{"formula": "TiIrPt₂", "sg": "P4/mmm, No. 123", "case": "substitutional silver on the platinum site, 1 in 16", "xc": "PBEsol", "ΔE_sub [eV]": 1.5}
{"formula": "BaCu₃O₄", "sg": "Cmmm, No. 65", "case": "substitutional selenium on the copper site (site 2 of 2), 1 in 12", "xc": "vdW-DF2", "remark": "doubtful: it includes the strain energy of another functional's geometry", "ΔE_sub [eV]": 1.4}
{"formula": "SnGe8Si3", "sg": "P3m1", "case": "As substituting for Ge (site 1 of 8), 1 in 32", "xc": "HSE06", "remark": "doubtful: it includes the strain energy of another functional's geometry", "ΔE_sub [eV]": 0.5}
{"formula": "Cu₂ZnSnSSe₃", "sg": "P1, No. 1", "case": "substitutional chlorine on the sulfur site, 1 in 4", "xc": "PBEsol", "ΔE_sub [eV]": 0.4}
{"formula": "Sn₂Si₂Ge₃", "sg": "Cm, No. 8", "case": "substitutional indium on the tin site (site 2 of 4), 1 in 12", "xc": "LDA", "remark": "doubtful: it includes the strain energy of another functional's geometry", "ΔE_sub [eV]": 0.3}
{"formula": "IrAsTe", "sg": "P2₁3, No. 198", "case": "substitutional selenium on the arsenic site, 1 in 8", "xc": "PBEsol", "ΔE_sub [eV]": 0.7}
{"formula": "MgZn2Te3", "sg": "Cc", "case": "I substituting for Te (site 3 of 3), 1 in 18", "xc": "MS0", "remark": "doubtful: it includes the strain energy of another functional's geometry", "ΔE_sub [eV]": 1.6}
{"formula": "Y2VO5", "sg": "C2/c", "case": "S substituting for O (site 2 of 5), 1 in 20", "xc": "r2SCAN+D3(BJ)", "ΔE_sub [eV]": 2.9}
{"formula": "Ca5Ge3", "sg": "I4/mcm", "case": "Al substituting for Ge (9-fold site), 1 in 12", "xc": "r2SCAN", "ΔE_sub [eV]": 1.7}
{"formula": "LiHg₂AlSe₄", "sg": "I4̄, No. 82", "case": "substitutional silver on the mercury site (site 1 of 2), 1 in 10", "xc": "r2SCAN+D3(BJ)-ATM", "ΔE_sub [eV]": 1.1}
{"formula": "Zr₃MoRh₂", "sg": "P3̄m1, No. 164", "case": "substitutional gold on the rhodium site (site 1 of 3), 1 in 12", "xc": "PBEsol", "ΔE_sub [eV]": 0.8}
{"formula": "PdAu₄Ag₄", "sg": "I4/mmm, No. 139", "case": "substitutional platinum on the silver site, 1 in 12", "xc": "PET-OMat-S (machine-learned potential)", "ΔE_sub [eV]": 0.2}
{"formula": "NbW3CN3", "sg": "Cm", "case": "Mo substituting for W (next to 1 C and 5 N), 1 in 9", "xc": "HSE06", "remark": "doubtful: it includes the strain energy of another functional's geometry", "ΔE_sub [eV]": -0.4}
{"formula": "Mg₃Sc₉O₂", "sg": "P3̄m1, No. 164", "case": "substitutional nickel on the magnesium site (site 1 of 2), 1 in 6", "xc": "LDA", "remark": "doubtful: it includes the strain energy of another functional's geometry", "ΔE_sub [eV]": 0.2}
{"formula": "Y₃Ir₂Pd", "sg": "C2/m, No. 12", "case": "substitutional cadmium on the palladium site, 1 in 4", "xc": "HSE06", "ΔE_sub [eV]": 1.6}
{"formula": "ZrSi2", "sg": "C2/c", "case": "In substituting for Si (next to 4 Si and 4 Zr), 1 in 20", "xc": "HSE06", "ΔE_sub [eV]": 0.7}
{"formula": "Cu₃Nb₂O₈", "sg": "P1̄, No. 2", "case": "substitutional boron on the copper site (site 1 of 2), 1 in 6", "xc": "BEEF-vdW", "remark": "not the ground state; doubtful: it includes the strain energy of another functional's geometry", "ΔE_sub [eV]": -3.6}
{"formula": "Sr₃Ga₂Sn₃", "sg": "P2₁/m, No. 11", "case": "substitutional zinc on the tin site (9-fold site), 1 in 12", "xc": "MACE-MPA-0+D3(BJ) (machine-learned potential)", "ΔE_sub [eV]": 0.9}
{"formula": "Co₅B₂Si", "sg": "Fmmm, No. 69", "case": "substitutional iridium on the cobalt site (3-fold site), 1 in 20", "xc": "PET-OMat-S (machine-learned potential)", "ΔE_sub [eV]": 0.3}
{"formula": "orthorhombic CaGe₂O₅", "case": "substitutional copper on the germanium site (5-fold site), 1 in 8", "xc": "HSE06", "ΔE_sub [eV]": 5.5}
{"formula": "Sn3Si3CGe5", "sg": "Cm", "case": "As substituting for Ge (site 1 of 5), 1 in 15", "xc": "LDA", "remark": "doubtful: it includes the strain energy of another functional's geometry", "ΔE_sub [eV]": 0.2}
{"formula": "Sb3Se4", "sg": "R-3m", "case": "P substituting for Se (3-fold site), 1 in 16", "xc": "HSE06+D3(BJ)", "remark": "doubtful", "ΔE_sub [eV]": 0.3}
{"formula": "Cd₂Zn₄SeTe₅", "sg": "P1, No. 1", "case": "substitutional boron on the zinc site (site 1 of 4), 1 in 8", "xc": "mBEEF", "remark": "doubtful: it includes the strain energy of another functional's geometry", "ΔE_sub [eV]": 3.5}
{"formula": "inverse perovskite Ti₃InN", "case": "substitutional calcium on the indium site, 1 in 8", "xc": "MACE-MPA-0 (machine-learned potential)", "ΔE_sub [eV]": 2.9}
{"formula": "TiSnTe4", "sg": "I-4", "case": "In substituting for Sn, 1 in 5", "xc": "BEEF-vdW", "remark": "doubtful: it includes the strain energy of another functional's geometry", "ΔE_sub [eV]": 0.1}
{"formula": "GaAl₂C", "sg": "P6₃/mmc, No. 194", "case": "substitutional cadmium on the aluminum site, 1 in 36", "xc": "MACE-MPA-0 (machine-learned potential)", "ΔE_sub [eV]": 1.5}
{"formula": "TiZnIn2", "sg": "P4/mmm", "case": "Cd substituting for Zn, 1 in 8", "xc": "r2SCAN", "ΔE_sub [eV]": 0.2}
{"formula": "beta-germanium nitride", "sg": "P6₃/m, No. 176", "case": "substitutional scandium on the germanium site, 1 in 12", "xc": "HSE06", "remark": "doubtful: it includes the strain energy of another functional's geometry", "ΔE_sub [eV]": -0.6}
{"formula": "WMoS₂Se₂", "sg": "Pmn2₁, No. 31", "case": "substitutional scandium on the tungsten site, 1 in 4", "xc": "MACE-MPA-0 (machine-learned potential)", "remark": "doubtful: it includes the strain energy of another functional's geometry", "ΔE_sub [eV]": -1.2}
{"formula": "Hf₂CoAl₈", "sg": "P4/mmm, No. 123", "case": "substitutional zirconium on the hafnium site, 1 in 8", "xc": "BEEF-vdW", "remark": "doubtful: it includes the strain energy of another functional's geometry", "ΔE_sub [eV]": -0.4}
{"formula": "lacroixite (NaAlPO₄F)", "case": "substitutional germanium on the phosphorus site, 1 in 4", "xc": "MS1", "remark": "doubtful: it includes the strain energy of another functional's geometry", "ΔE_sub [eV]": 5.0}
{"formula": "Hg4Zn3Se2Te5", "sg": "Cm", "case": "Li substituting for Hg (site 3 of 4), 1 in 12", "xc": "PET-OMat-S (machine-learned potential)", "ΔE_sub [eV]": -1.3}